## hexagonal TiIrGe (P-6m2), neutral interstitial C, 36-atom cell, from the pure elements
SevenNet-l3i5 (machine-learned potential) results
E_f: 0.88 eV

## rhombohedral ordered In0.25Ga0.75P0.25As0.75 (R3m), neutral P on the Ga site (site 2 of 3), 32-atom cell, from the pure elements
DFT-PBEsol results
E_f: 2.13 eV